gaseous WOCl4(AsH3), name: (arsine)tetrachlorooxotungsten by ωB97X-D3(BJ) → smallest Cl-W-Cl angle 88 degrees, largest Cl-W-Cl angle 160 degrees, Cl-W-O angle 100 degrees
gaseous WCl3Br2⁺, singlet, cation of: dibromotrichlorotungsten by ωB97X-D3(BJ) → smallest Cl-W-Cl angle 89 degrees, largest Cl-W-Cl angle 177 degrees
gaseous WCl3Br2, name: dibromotrichlorotungsten by ωB97X-D3(BJ) → smallest Cl-W-Cl angle 92 degrees, largest Cl-W-Cl angle 175 degrees